formula	system	functional	remark	first-neighbour distance of the W atom [angstrom]
added tungsten atom in borosilicate glass with B:Si = 4:15	net charge 0, mean of per-cell minimum-energy sites	r2SCAN	this method missed its lab check; the glass is a bond-switching model	1.85
tungsten interstitial in amorphous Zr2Al2O7	net charge +2, mean of per-cell minimum-energy sites	r2SCAN	this method missed its lab check; a learned potential made the glass	1.92